Calculated properties

formula & case & functional & remark & result \\
\hline
F-43m InP with [C_In] = 1.2×10²¹ cm⁻³ (6.25% of In sites) & periodic array of neutral dopants, at the undoped r2SCAN+rVV10 lattice, site symmetry 3m, no spin-orbit coupling & TASK on r2SCAN geometries & not checked against measurements; another form is close in energy, and other methods may prefer it; the valence band edge is ill-defined & computed average minority-spin in-gap impurity band energy relative to the VBM 1.41 eV; computed lower edge of the minority-spin impurity band in the gap relative to the VBM 1.21 eV; computed minority-spin in-gap impurity band maximum above the valence band edge 1.48 eV; filling fraction of the minority-spin dopant-induced band in the bandgap 0.0 %; C site-projected character of the minority-spin impurity band (IB) within the bandgap 28 %; contribution of the atoms neighboring C to the minority-spin in-gap impurity band 18 % \\
3C-SiC (F-43m) with In on 1.56% of the Si sites (7.6×10²⁰ cm⁻³) & periodic array of neutral dopants, at the undoped r2SCAN lattice, no spin-orbit coupling & LAK on r2SCAN geometries & not checked against measurements; its carriers are neither clearly free nor bound; the valence band edge is ill-defined & computed average minority-spin in-gap impurity band energy relative to the VBM 0.20 eV; computed lower edge of the minority-spin impurity band in the gap relative to the VBM 0.09 eV; computed minority-spin in-gap impurity band maximum above the valence band edge 0.30 eV; filling fraction of the minority-spin dopant-induced band in the bandgap 52 %; In site-projected character of the minority-spin impurity band (IB) within the bandgap 13 %; contribution of the atoms neighboring In to the minority-spin in-gap impurity band 30 % \\
3C-SiC (space group F-43m) doped with 1.5×10²¹ cm⁻³ In occupying 3.12% of the Si sites & periodic array of neutral dopants, at the undoped r2SCAN lattice, no spin-orbit coupling & TASK on r2SCAN geometries & not checked against measurements; its carriers are neither clearly free nor bound; the valence band edge is ill-defined & computed average minority-spin in-gap impurity band energy relative to the VBM 0.10 eV; computed lower edge of the minority-spin impurity band in the gap relative to the VBM -0.05 eV; computed minority-spin in-gap impurity band maximum above the valence band edge 0.26 eV; filling fraction of the minority-spin dopant-induced band in the bandgap 58 %; In site-projected character of the minority-spin impurity band (IB) within the bandgap 12 %; contribution of the atoms neighboring In to the minority-spin in-gap impurity band 29 % \\
4H-SiC (P63mc) doped with indium to 1.3×10²¹ cm⁻³ (2.78% of the silicon sites) & periodic array of neutral dopants, site beside 4 C (hexagonal), at the undoped r2SCAN lattice, site symmetry 3m, no spin-orbit coupling & TASK on r2SCAN geometries & not checked against measurements; another form is close in energy, and other methods may prefer it; its carriers are neither clearly free nor bound; the valence band edge is ill-defined & computed average minority-spin in-gap impurity band energy relative to the VBM 0.20 eV; computed lower edge of the minority-spin impurity band in the gap relative to the VBM -0.08 eV; computed minority-spin in-gap impurity band maximum above the valence band edge 0.40 eV; filling fraction of the minority-spin dopant-induced band in the bandgap 27 %; In site-projected character of the minority-spin impurity band (IB) within the bandgap 14 %; contribution of the atoms neighboring In to the minority-spin in-gap impurity band 34 % \\
3C-SiC (space group F-43m) doped with 1.5×10²¹ cm⁻³ N occupying 3.12% of the Si sites & periodic array of neutral dopants, at the undoped r2SCAN lattice, site symmetry 3m, no spin-orbit coupling & HSE06 on r2SCAN geometries & not checked against measurements; the valence band edge is ill-defined & computed average minority-spin in-gap impurity band energy relative to the VBM 0.40 eV; computed lower edge of the minority-spin impurity band in the gap relative to the VBM 0.10 eV; computed minority-spin in-gap impurity band maximum above the valence band edge 0.63 eV; filling fraction of the minority-spin dopant-induced band in the bandgap 100 %; N site-projected character of the minority-spin impurity band (IB) within the bandgap 24 %; contribution of the atoms neighboring N to the minority-spin in-gap impurity band 24 % \\
Zn-substituted GaN (P63mc, Ga-site dopant fraction 6.25%, dopant concentration 2.7×10²¹ cm⁻³) & periodic array of neutral dopants, at the undoped r2SCAN lattice, no spin-orbit coupling & HSE06 on r2SCAN geometries & not checked against measurements; its carriers are neither clearly free nor bound; the valence band edge is ill-defined & computed average minority-spin in-gap impurity band energy relative to the VBM 0.28 eV; computed lower edge of the minority-spin impurity band in the gap relative to the VBM -0.24 eV; computed minority-spin in-gap impurity band maximum above the valence band edge 0.70 eV; filling fraction of the minority-spin dopant-induced band in the bandgap 22 %; Zn site-projected character of the minority-spin impurity band (IB) within the bandgap 14 %; contribution of the atoms neighboring Zn to the minority-spin in-gap impurity band 59 % \\
F-43m SiGe with [N_Si] = 1.5×10²¹ cm⁻³ (6.25% of Si sites) & ordered alloy, periodic array of neutral dopants, at the undoped r2SCAN lattice, no spin-orbit coupling & HSE06 on r2SCAN geometries & not checked against measurements; its carriers are neither clearly free nor bound & computed average minority-spin in-gap impurity band energy relative to the VBM 0.86 eV; computed lower edge of the minority-spin impurity band in the gap relative to the VBM 0.29 eV; computed minority-spin in-gap impurity band maximum above the valence band edge 1.07 eV; filling fraction of the minority-spin dopant-induced band in the bandgap 26 %; N site-projected character of the minority-spin impurity band (IB) within the bandgap 12 %; contribution of the atoms neighboring N to the minority-spin in-gap impurity band 35 % \\
2H-WSe2 (P63/mmc) with N on 2.08% of the Se sites (6.7×10²⁰ cm⁻³) & bulk layered crystal, periodic array of neutral dopants, at the undoped r2SCAN+rVV10 lattice, no spin-orbit coupling & r2SCAN on r2SCAN+rVV10 geometries & not checked against measurements; its carriers are neither clearly free nor bound; the valence band edge is ill-defined & computed average minority-spin in-gap impurity band energy relative to the VBM 0.07 eV; computed lower edge of the minority-spin impurity band in the gap relative to the VBM -0.05 eV; computed minority-spin in-gap impurity band maximum above the valence band edge 0.23 eV; filling fraction of the minority-spin dopant-induced band in the bandgap 31 %; N site-projected character of the minority-spin impurity band (IB) within the bandgap 12 %; contribution of the atoms neighboring N to the minority-spin in-gap impurity band 16 % \\
3C-SiC (F-43m) with In on 3.7% of the Si sites (1.8×10²¹ cm⁻³) & periodic array of neutral dopants, at the undoped r2SCAN lattice, no spin-orbit coupling & TASK on r2SCAN geometries & not checked against measurements; its carriers are neither clearly free nor bound; the valence band edge is ill-defined & computed average minority-spin in-gap impurity band energy relative to the VBM 0.23 eV; computed lower edge of the minority-spin impurity band in the gap relative to the VBM -0.06 eV; computed minority-spin in-gap impurity band maximum above the valence band edge 0.49 eV; filling fraction of the minority-spin dopant-induced band in the bandgap 54 %; In site-projected character of the minority-spin impurity band (IB) within the bandgap 15 %; contribution of the atoms neighboring In to the minority-spin in-gap impurity band 35 % \\
P-site-doped InP (F-43m) with 3.1×10²⁰ O atoms per cm³ (1.56% of that sublattice) & periodic array of neutral dopants, at the undoped r2SCAN+rVV10 lattice, no spin-orbit coupling & TASK on r2SCAN geometries & not checked against measurements; its carriers are neither clearly free nor bound & computed average minority-spin in-gap impurity band energy relative to the VBM 1.68 eV; computed lower edge of the minority-spin impurity band in the gap relative to the VBM 1.23 eV; computed minority-spin in-gap impurity band maximum above the valence band edge 1.80 eV; filling fraction of the minority-spin dopant-induced band in the bandgap 4 %; O site-projected character of the minority-spin impurity band (IB) within the bandgap 6 %; contribution of the atoms neighboring O to the minority-spin in-gap impurity band 39 % \\
4H-SiC (P63mc) doped with boron to 1.3×10²¹ cm⁻³ (2.78% of the carbon sites) & periodic array of neutral dopants, site beside 4 Si (quasi-cubic), at the undoped r2SCAN lattice, site symmetry 3m, no spin-orbit coupling & LAK on r2SCAN geometries & not checked against measurements; another form is close in energy, and other methods may prefer it; its carriers are neither clearly free nor bound; the valence band edge is ill-defined & computed average minority-spin in-gap impurity band energy relative to the VBM 0.25 eV; computed lower edge of the minority-spin impurity band in the gap relative to the VBM -0.10 eV; computed minority-spin in-gap impurity band maximum above the valence band edge 0.47 eV; filling fraction of the minority-spin dopant-induced band in the bandgap 35 %; B site-projected character of the minority-spin impurity band (IB) within the bandgap 20 %; contribution of the atoms neighboring B to the minority-spin in-gap impurity band 20 % \\
SiGe (F-43m) with N on 3.12% of the Ge sites (7.3×10²⁰ cm⁻³) & ordered alloy, periodic array of neutral dopants, at the undoped r2SCAN lattice, site symmetry 3m, no spin-orbit coupling & HSE06 on r2SCAN geometries & not checked against measurements & computed average minority-spin in-gap impurity band energy relative to the VBM 1.03 eV; computed lower edge of the minority-spin impurity band in the gap relative to the VBM 0.60 eV; computed minority-spin in-gap impurity band maximum above the valence band edge 1.08 eV; filling fraction of the minority-spin dopant-induced band in the bandgap 0.0 %; N site-projected character of the minority-spin impurity band (IB) within the bandgap 9 %; contribution of the atoms neighboring N to the minority-spin in-gap impurity band 29 % \\
Al-substituted 3C-SiC (F-43m, 0.926% of the C sublattice, dopant concentration 4.5×10²⁰ cm⁻³) & periodic array of neutral dopants, at the undoped r2SCAN lattice, no spin-orbit coupling & TASK on r2SCAN geometries & not checked against measurements & computed average minority-spin in-gap impurity band energy relative to the VBM 1.33 eV; computed lower edge of the minority-spin impurity band in the gap relative to the VBM 1.28 eV; computed minority-spin in-gap impurity band maximum above the valence band edge 1.39 eV; filling fraction of the minority-spin dopant-induced band in the bandgap 67 %; Al site-projected character of the minority-spin impurity band (IB) within the bandgap 19 %; contribution of the atoms neighboring Al to the minority-spin in-gap impurity band 30 % \\